Simulation summary

| formula | symmetry | method | electron band mass [m_e] |
|---|---|---|---|
| Rb2AgI3 | P-3m1 | r2SCAN | 0.34 |